- CuNbO3 (C2/m), +4.5% uniaxial strain along [100], other dimensions held: SevenNet-0 (machine-learned potential) energy relative to the unstrained cell 6.894 meV/atom, uniaxial stress, positive in tension 3.441 GPa
- NaLi2MoO4 (I-4): hybrid DFT (HSE06) net moment 0.12 μB per atom
- CsKMgPb (Amm2): DFT (r2SCAN) shear modulus (Hill average) 5.07 GPa, Young's modulus (Hill average) 13.25 GPa, energy relative to the P21/m structure 13.72 meV/atom, Poisson's ratio (Hill average) 0.308, longitudinal speed of sound in a polycrystal 2.216 km/s, transverse speed of sound in a polycrystal 1.168 km/s
- InGaAl2P4 (P222): DFT (PBEsol) volume 17.1 Å³ per atom
- MnFeCo₂Pd₆ (P2₁/m): DFT (PBEsol) density 10.65 g/cm³, mean distance to the nearest neighbour 2.589 Å, lattice constant a 8.389 Å, lattice constant b 3.787 Å, lattice constant c 8.515 Å, β of the conventional cell 91.05 °
- UPO (P4/nmm): AM05+U+SOC (remark: doubtful) density of states within about 0.2 eV of the Fermi level 0.449 states/eV per atom
- Ca₂CrO₃Cl (P4/nmm): DFT-LDA (remark: without LO-TO splitting) top optical phonon 732 cm⁻¹
- Hf₃Sn₂S₃Se₇ (P3m1): r2SCAN+rVV10 hole mass (harmonic mean over directions) 0.588 m_e